| Crystal | Case | Method | Si-H distance at the transition state (a bond that the reaction forms, shorter of two) [Å] | Si-H distance at the transition state (a bond that the reaction forms, longer of two) [Å] | H-H distance at the transition state (a bond that the reaction breaks) [Å] | Si-Si distance at the transition state (a bond that the reaction breaks) [Å] | Lower bound on the transition state's imaginary frequency [cm-1] |
|---|---|---|---|---|---|---|---|
| Si(111) terminated with one H per outermost Si atom | etch step (*Si)3SiH + H2(g) → (*Si)2SiH2 + *SiH (H2 breaking the Si-Si back bond), 1.15 nm^2 surface supercell | r2SCAN+rVV10 | 1.69 | 1.84 | 1.05 | 2.86 | 1319 |